[DFT-PBEsol] monoclinic Li2Rb2SeS (P21/m), 2 + 2 superlattice: harmonic mean of the directional hole effective masses = 0.990 mₑ
[DFT-PBEsol] trigonal ZnHgSSe (P3m1) (remark: doubtful: the gap is so narrow that the bands may be inverted): harmonic mean of the directional hole effective masses = 0.082 mₑ
[DFT-PBEsol] trigonal AlNaS2 (P3m1) (remark: doubtful): harmonic mean of the directional hole effective masses = 0.898 mₑ
[DFT-PBEsol] tetragonal ZnCdS2 (P-4m2): harmonic mean of the directional hole effective masses = 0.332 mₑ
[DFT-PBEsol] monoclinic Y2AgRbF8 (P2/m), 1 + 1 superlattice (remark: doubtful): harmonic mean of the directional hole effective masses = 5.545 mₑ
[AM05] trigonal Au3RbPBr (P3m1) (remark: doubtful: the gap is so narrow that the bands may be inverted): harmonic mean of the directional hole effective masses = 0.351 mₑ
[DFT-PBE] Li4TeSeO6 (P1), 1 + 1 superlattice (remark: doubtful): harmonic mean of the directional hole effective masses = 2.496 mₑ
[DFT-PBEsol] orthorhombic OsAsP (P21212), 2 + 2 superlattice: harmonic mean of the directional hole effective masses = 1.119 mₑ, arithmetic mean of the Voigt and Reuss shear moduli = 141.1 GPa, Young's modulus (Voigt–Reuss–Hill average) = 344.4 GPa, Poisson's ratio (Voigt–Reuss–Hill average) = 0.220, aggregate compressional wave velocity V_P = 6.148 km/s, transverse elastic wave velocity in the polycrystal = 3.683 km/s
[PBE+D3(BJ)] trigonal SnZrSe4 (P3m1) (remark: doubtful): harmonic mean of the directional hole effective masses = 0.539 mₑ
[DFT-PBEsol] monoclinic GeSiO4 (P21) (remark: doubtful): harmonic mean of the directional hole effective masses = 2.759 mₑ
[DFT-r2SCAN] orthorhombic AgNaCl2 (Pmmn), 2 + 2 superlattice (remark: doubtful): harmonic mean of the directional hole effective masses = 1.288 mₑ
[DFT-PBEsol] tetragonal LiRbSe (P4/nmm): harmonic mean of the directional hole effective masses = 0.882 mₑ
[DFT-PBEsol] InGaAl2P4 (Pm), 2 + 2 superlattice: harmonic mean of the directional hole effective masses = 0.344 mₑ
[DFT-PBEsol] HfTiSi2C4 (P3m1), 1 + 1 superlattice: harmonic mean of the directional hole effective masses = 1.973 mₑ
[mBJ] Sr2Ca2As2O (I4/mmm), 1 + 1 superlattice: harmonic mean of the directional hole effective masses = 0.479 mₑ
[PBE+D3(BJ)] trigonal tungsten sulfoselenide (WSeS) (P-3m1), 2 + 2 superlattice: harmonic mean of the directional hole effective masses = 0.750 mₑ, ω_max(Γ) of the simulation cell = 420.9 cm-1
[DFT-PBEsol] tetragonal HZO (HfZrO4) (I-4m2), 1 + 1 superlattice (remark: doubtful): harmonic mean of the directional hole effective masses = 1.138 mₑ
[mBJ] MgZnS2 (P3m1): harmonic mean of the directional hole effective masses = 0.700 mₑ
[DFT-PBEsol] tetragonal CdZnTe2 (P-4m2): harmonic mean of the directional hole effective masses = 0.156 mₑ
[PBE+D3] monoclinic CdCaCl4 (C2/m) (remark: doubtful): harmonic mean of the directional hole effective masses = 1.281 mₑ
[DFT-PBE] monoclinic SnZrS3Te (P21), 4 + 4 superlattice: harmonic mean of the directional hole effective masses = 3.337 mₑ
[GLLB-SC] monoclinic Ge4SSeTe2 (Pm): harmonic mean of the directional hole effective masses = 0.239 mₑ
[DFT-PBE] orthorhombic ZnCd2Se2Te (Imm2): harmonic mean of the directional hole effective masses = 0.134 mₑ
[DFT-PBEsol] Mg2SSe (R3m): harmonic mean of the directional hole effective masses = 0.562 mₑ